Simulation summary

Q: What does DD-PBE0 on HSE06 geometries give for the (Sn_Zn + Ag_Zn) complex in B4 zinc oxide (charge state +2, total spin 1/2, approximate point group C1)?
A: The net spin on all the Ag atoms is 0.42 electrons, the net spin on all the O atoms is 0.55 electrons, the net spin on all the Sn atoms is 0.00 electrons and the net spin on all the Zn atoms is 0.03 electrons.